Computed values

Calculations on GaEt3 adsorbed on bare wurtzite ZnO(10-10) (coverage 0.75 per nm², intact) with r2SCAN+rVV10 yield a shortest bond from adsorbate Ga to surface Zn of 2.60 Å, a shortest bond from adsorbate C to surface Zn of 2.14 Å, a shortest bond from adsorbate Ga to surface O of 1.96 Å, a largest change in Ga-C bond length on adsorption of 0.291 Å and a largest change in C-H bond length on adsorption of 0.016 Å.